DFT results

HSE06 hybrid DFT run on wurtzite AlN (P63mc), As on N's site, charge +1, spin 1/2, about C3v symmetry, nucleus: Al with 4 N at 1.86 to 1.93 Å, 4.77 Å from the atom with the most spin, mean of 3 alike (remark: the isotropic part lacks core polarization) finished: smallest-magnitude principal component of A(²⁷Al) = 3.60 MHz, intermediate-magnitude principal component of A(²⁷Al) = 3.85 MHz, largest-magnitude principal value of the ²⁷Al hyperfine tensor = 8.05 MHz